Computed values

## CsSb [P212121], 121Sb Mössbauer spectrum
r2SCAN+rVV10 results
average Mössbauer isomer shift (IS) referenced to InSb: -0.51 mm/s

## lanthanum bismuth antimonide (La₅BiSb₄) [Immm, orthorhombic], Sb-121 Mossbauer data
r2SCAN+rVV10 results
average Mössbauer isomer shift (IS) referenced to InSb: 1.06 mm/s

## bismuth antimonide (BiSb₃) [Pmm2, orthorhombic], Sb-121 Mossbauer data
r2SCAN+rVV10 results
average Mössbauer isomer shift (IS) referenced to InSb: -2.49 mm/s

## Rh4GeSb3 [Pm], 121Sb Mössbauer spectrum
r2SCAN results
average Mössbauer isomer shift (IS) referenced to InSb: 1.18 mm/s

## BiSb3O9 [P21/m], 121Sb Mössbauer spectrum
r2SCAN results
average Mössbauer isomer shift (IS) referenced to InSb: 8.27 mm/s

## uranium hafnium antimonide (U₃HfSb₅) [P6₃/mcm, hexagonal], Sb-121 Mossbauer data
r2SCAN+rVV10 results
average Mössbauer isomer shift (IS) referenced to InSb: 0.73 mm/s

## Sr2Ir3CuSb4 [P-4m2], 121Sb Mössbauer spectrum
r2SCAN results
average Mössbauer isomer shift (IS) referenced to InSb: 1.85 mm/s

## Y2MgSb4 [P-4m2], 121Sb Mössbauer spectrum
r2SCAN+rVV10 results
average Mössbauer isomer shift (IS) referenced to InSb: 0.21 mm/s

## cesium sodium lithium antimonide (Cs₂NaLi₃Sb₂) [Pm, monoclinic], Sb-121 Mossbauer data
r2SCAN+rVV10 results
average Mössbauer isomer shift (IS) referenced to InSb: 1.48 mm/s

## scandium hafnium antimonide (Sc₅HfSb₆) [C2/m, monoclinic], Sb-121 Mossbauer data
r2SCAN+rVV10 results
average Mössbauer isomer shift (IS) referenced to InSb: 1.45 mm/s

## barium platinum silver antimonide (BaPtAgSb₂) [P4/nmm, tetragonal], Sb-121 Mossbauer data
r2SCAN+rVV10 results
average Mössbauer isomer shift (IS) referenced to InSb: 0.26 mm/s

## WSb₂S [C2/m, monoclinic], Sb-121 Mossbauer data
r2SCAN results
average Mössbauer isomer shift (IS) referenced to InSb: -1.57 mm/s